Crystal, Theory, Result
"WC on 1.8 nm HfO2 and 0.7 nm SiO2, cap plane with 1 Sc, oxygen plane with 2 N", PBEsol, interface separation work (W_sep) 6.84 J/m²
TiC/2.5 nm HfO2/0.7 nm SiO2 gate stack with 2 N in the O layer and 4 Al in the contact atomic layer, PBE, interface separation work (W_sep) 4.82 J/m²
Σ5(310) tungsten bicrystal with two boron atoms at the interface, our DFT code (PBE), interface separation work (W_sep) 6.08 J/m²; excess free volume per unit boundary area 0.469 Å
"HfN on 2.5 nm HfO2 and 0.5 nm SiO2, oxygen plane with 3 C, contact plane with 2 W, second plane with 1 C", PBEsol rigid separation, interface separation work (W_sep) 8.66 J/m²
"MoC/HfO2/SiO2 (t_HfO2 = 2.5 nm, t_SiO2 = 0.7 nm, cap plane: 2 Sc)", PBE, interface separation work (W_sep) 4.53 J/m²
"Sc3Si5 on Si, 1/3 In in plane 1, doped to 3 × 10²⁰ cm⁻³", our DFT code (LDA), interface separation work (W_sep) 2.91 J/m²; Fermi-level penetration into the slab's own bands 0.00 eV; log10 of the n-type specific contact resistivity -9.23 Ω cm²; log₁₀(p-type contact resistivity ρc) -8.88 Ω cm²
"B-type CoSi2/Si (1/3 Al in plane 1, doping 3 × 10²⁰ cm⁻³)", our DFT code (PBE), interface separation work (W_sep) 2.76 J/m²; Fermi-level penetration into the slab's own bands 0.00 eV; log10 of the n-type specific contact resistivity -8.86 Ω cm²; log₁₀(p-type contact resistivity ρc) -9.08 Ω cm²
B-doped Mo Σ3(111) grain boundary, PBE, interface separation work (W_sep) 4.55 J/m²; embrittling energy -0.933 eV per solute; segregation energy of the most weakly bound solute -2.60 eV; excess free volume per unit boundary area 0.421 Å
"TiN/1.8 nm HfO2/0.7 nm SiO2 gate stack (cap plane: 1 Al, O-plane vacancies: 3, contact-plane vacancies: 4)", PBE, interface separation work (W_sep) 9.30 J/m²
Cu Σ5(310) grain boundary co-doped with B and Ti, PBE, interface separation work (W_sep) 3.21 J/m²; mean solute segregation energy -1.26 eV per solute; embrittling energy -0.538 eV per solute; segregation energy of the most weakly bound solute -1.19 eV
Ag contact to InP(110) with 2 monolayers of interfacial MgS, PBEsol, interface separation work (W_sep) 1.15 J/m²; FLP factor S 0.48
Pd-first type-A NiSi2 contact to 2.5 × 10²⁰ cm⁻³ doped Si, PBEsol, interface separation work (W_sep) 2.20 J/m²
NbC/2.5 nm HfO2/0.7 nm SiO2 gate stack with 3 N in the O layer and 4 Ga in the contact atomic layer, PBE, interface separation work (W_sep) 4.25 J/m²
La on 3-plane ZnSe on InP(110), PBEsol, interface separation work (W_sep) 0.880 J/m²
Cu Σ5(310) with B, VASP (PBEsol), interface separation work (W_sep) 3.56 J/m²; mean solute segregation energy -1.49 eV per solute; segregation energy of the most weakly bound solute -1.49 eV; excess free volume per unit boundary area 0.497 Å
Ni Σ5(310) grain boundary co-doped with B and Nb, our DFT code (PBE), interface separation work (W_sep) 4.45 J/m²; mean solute segregation energy -1.17 eV per solute; embrittling energy -0.554 eV per solute